DFT-r2SCAN predicts that Mg3CdS4 (P-4m2) has a volume of 23.3 Å³ per atom.
PET-OMat-S+D3(BJ) (machine-learned potential) gives Hg2SbI2 (P-1) a volume of 34.8 Å³ per atom.